Computed values

DFT (r2SCAN) predicts that an In atom (with a share of the trapped electrons; neighbours O at 2.19, 2.22, 2.23 and 2.23 Å; nearest metal Zn at 3.05 Å; 2.12 Å from the defect) at an O vacancy (charge 0; the missing O was bonded to 1 In and 3 Zn; nearest metals In at 2.1 Å, Zn at 2.2 Å, Zn at 2.5 Å, Zn at 2.7 Å and Zn at 3.1 Å) in a-In-Zn-O (cation ratio In:Zn = 1:5) (remark: a learned potential made the glass; it may ionize in a larger cell) has a sphere-projected s population difference for the same atom (defective minus defect-free) of 0.15.
DFT (r2SCAN) gives an In atom (with a share of the trapped electrons; neighbours O at 2.08, 2.26 and 2.45 Å; H at 2.03 Å; nearest metal Ga at 2.71 Å; 1.5 Å from the defect) at an O vacancy with one H 2.7 Å away (charge -1; as H on metal; the missing O was bonded to 2 In and 1 Ga; the metals nearest to the vacant site are In at 1.5 Å, Ga at 1.7 Å, In at 2.9 Å, Zn at 3.2 Å and In at 3.3 Å) in amorphous In-Ga-Zn oxide (In:Ga:Zn = 3:1:1) (remark: a learned potential made the glass; metals trap two of the electrons, and in HSE06 such forms are almost never as stable as charge +1; includes a lasting rearrangement of the glass) a sphere-projected s population difference for the same atom (defective minus defect-free) of 0.17.
DFT (r2SCAN) predicts that a Ga atom (with a share of the trapped electrons; neighbours O at 1.90, 1.90 and 1.92 Å; nearest metal Ga at 2.46 Å; 3.9 Å from the defect) at an O vacancy holding one H (charge -1; as H on metal; the missing O was bonded to 2 Ga and 1 Zn; nearest metals Ga at 1.6 Å, Zn at 1.8 Å, Ga at 3.1 Å, Zn at 3.4 Å and Ga at 3.5 Å) in a-Ga-Zn-O (cation ratio Ga:Zn = 2:1) (remark: a learned potential made the glass; metals trap two of the electrons) has a sphere-projected s population difference for the same atom (defective minus defect-free) of 0.08.